At the r2SCAN on HSE06 geometries level, Ba on Hf's site next to Nb on Hf's site in monoclinic HfO2 in P21/c (charge -2, spin 1/2, about C1 symmetry, nucleus: O with 1 Nb at 2.06 Å and 2 Hf at 2.07 to 2.13 Å, 2.06 Å from the atom with the most spin) (remark: in a test radical the isotropic part was over 25% off the all-electron value) shows an isotropic ¹⁷O hyperfine coupling a of -0.90 MHz and an axial ¹⁷O hyperfine coupling b (A∥ = a + 2b) of -3.58 MHz.